Ag1 K1 S4 Y2 in R-3m by r2SCAN → magnetization M 0.00 μB per atom
K4P3H7 in R3 by r2SCAN → cell volume per atom 22.1 A^3/atom
Hf1 O1 Sc2 in P6_3/mmc by phonons alone in r²SCAN, at 300 K → 300 K mean free path of conduction electrons 2.3 nm
RaSrSb in I4/mmm by PBEsol with the coupling to phonons → Sommerfeld coefficient 3.83 mJ/(mol K²)
Zr6ReTe2 in P-62m by r2SCAN → formation energy per atom -0.56 eV/atom
NaMgCoH6 in P3m1 by r2SCAN → cell volume per atom 12.6 A^3/atom
Br6 Nb1 Rb1 in F-43m by r²SCAN+rVV10 → volumetric mass density 3.87 g/cm^3, cohesive energy of the solid 3.32 eV/atom
Hg2(HF2)F·2H2O in Cmmm by r²SCAN+D4 → magnetization M 0.00 μB per atom
Ga2Te11(NH2)2 in P1 by HSE06+D3 → computed electronic band gap 1.19 eV
Cd1 Hg2 Sr1 in Fm-3m, wavelength: 633, thickness: 10 by PBEsol, for the best-conducting or the mean polarisation → energy of the lowest-lying plasmon mode for the most conducting or the mean polarization 6.72 eV
Ca1 Na1 O10 Si1 Ti2 V1 in C2 by r2SCAN → high-frequency dielectric constant 4.36, lowest optical phonon frequency at Γ 81 cm⁻¹, highest Γ-point phonon frequency including LO–TO splitting 990 cm⁻¹, mean wavenumber of the polar vibrational modes 141 cm⁻¹
B2 Nb3 O12 Rb3 in P31m by PBEsol → volumetric mass density 4.61 g/cm^3